Simulation summary

[PBEsol] α-cristobalite SiO2(101) surface with 4.9 single silanol groups per nm², band of the antisymmetric Si-C stretch of CH3 bonded to Si (mixed with the rock of CH3 bonded to Si; skeletal bend at Si bonded to two C, N and O; one mode per cell) at the reacting site after the step O-H* + SiMe2(NMe2)2 → O-SiMe2(NMe2)* + HNMe2, cell covering 1.6 square nanometres (remark: such values missed their lab check in r2SCAN+rVV10; the product may have lower forms): band position (harmonic approximation) = 792 cm⁻¹